DFT results

* IrO2 in P42/mnm, +1% uniaxial strain along [001]: PET-OMAD-S (machine-learned potential) frequency of the lowest Γ-point optical mode (negative values denote imaginary frequencies) 168.1 1/cm